Computed values

formula & case & method & remark & energy above the average of the two neighbouring charge states (positive values indicate a form that is never stable) [eV] \\
\hline
amorphous In-Zn oxide (In:Zn = 1:2) & O vacancy with one H 2.4 Å away (charge 0; as H on metal; the missing O was bonded to 2 In and 1 Zn; the metals nearest to the vacant site are In at 1.8 Å, Zn at 1.8 Å, In at 2.4 Å, In at 3.1 Å and Zn at 3.7 Å) & HSE06 & not checked against measurements; a learned potential made the glass & 0.95 \\
low-density amorphous InGaZnO₄ (5.24 g/cm³) & O vacancy holding one H (charge 0; as H on metal; the missing O was bonded to 1 In, 1 Ga and 1 Zn; nearest metals In at 1.5 Å, Ga at 1.8 Å, Zn at 2.2 Å, Zn at 3.4 Å and Zn at 3.5 Å) & HSE06 & not checked against measurements; a learned potential made the glass & 0.77 \\
In-Ga-Zn oxide (amorphous, 1:4:1 metal atomic ratio) & O vacancy (charge +1; the missing O was bonded to 3 Ga; nearest metals Ga at 1.8 Å, Ga at 2.1 Å, Ga at 3.0 Å, Zn at 3.1 Å and Ga at 3.5 Å) & HSE06 & not checked against measurements; a learned potential made the glass & 0.84 \\